Simulation summary

1. NaCuSe (space group P-6m2): PBEsol+SOC D(E) averaged from about 0.2 eV below to about 0.2 eV above EF 0.044 states/eV per atom
2. Li2H4O2BrI (space group Pmm2), +1% uniaxial strain along [001]: SevenNet-0+D3(BJ) (machine-learned potential) atomic volume 13.6 Å³/atom
3. ordered Mg0.5Zn0.5Te (space group P-4m2, tetragonal): GLLB-SC calculated band gap 2.63 eV
4. NaCu2PSe3S (space group Cm, monoclinic): HSE06 average bond length from S to its 3 closest atoms 2.234 Å, average bond length from Se to its 3 closest atoms 2.394 Å
5. Ti3W3Si4 (space group Amm2, orthorhombic): PET-OMAD-S (machine-learned potential) wavenumber of the lowest-lying optical phonon at the Brillouin zone centre (negative if imaginary) 97.83 cm-1
6. Pt5AlGe (space group P4/mmm, tetragonal): HSE06 atomic volume 15.4 Å³/atom
7. Pd2Cu2Zn (space group I4/mmm, tetragonal), cell parameters taken from Pd2Au2Zn: GGA-PBEsol (remark: without LO-TO splitting) ω_max(Γ) 153 cm-1
8. Sr2Ca (space group R-3m, rhombohedral): HSE06 calculated band gap 0.00 eV